Computed values

At the PBEsol on HSE06 geometries level, the Ti_Zr–Ge_Zr complex in baddeleyite (ZrO2) (charge +1, spin 1/2, about C1 symmetry, nucleus: O with 3 Zr at 2.06 to 2.16 Å, 2.78 Å from the atom with the most spin) (remark: a lower, rearranged state exists) shows an isotropic ¹⁷O HFCC of -3.45 MHz, a ¹⁷O dipolar hyperfine coupling T (A∥ = a_iso + 2T) of -6.48 MHz, an oxygen-17 quadrupole coupling constant (QCC) of -0.56 MHz and a net spin within the atom's Voronoi cell of 0.041 electrons.
According to PBEsol on HSE06 geometries, the Cu_i–Mg_Al complex in α-Al2O3 (charge +1, spin 1/2, about C1 symmetry, nucleus: O with 4 Al at 1.91 to 2.11 Å and 1 Cu at 1.96 Å, 1.96 Å from the atom with the most spin) has an isotropic ¹⁷O HFCC of -26.4 MHz, a ¹⁷O dipolar hyperfine coupling T (A∥ = a_iso + 2T) of -15.7 MHz, an oxygen-17 quadrupole coupling constant (QCC) of 2.15 MHz and a net spin within the atom's Voronoi cell of 0.089 electrons.
According to hybrid DFT (HSE06), the Sc_Hf–In_Hf complex in monoclinic HfO2 (P2_1/c, #14) (charge -1, spin 1/2, about C1 symmetry, nucleus: O with 2 Hf at 2.05 to 2.07 Å and 1 Sc at 2.15 Å, 2.4 Å from the atom with the most spin) (remark: a lower, rearranged state exists) has an isotropic ¹⁷O HFCC of -40.4 MHz, a ¹⁷O dipolar hyperfine coupling T (A∥ = a_iso + 2T) of -34.7 MHz, an oxygen-17 quadrupole coupling constant (QCC) of -3.31 MHz, a quadrupolar asymmetry parameter η_Q of 0.53, a net spin within the atom's Voronoi cell of 0.210 electrons and a site-projected net spin of s character (PAW sphere) of 0.006 electrons.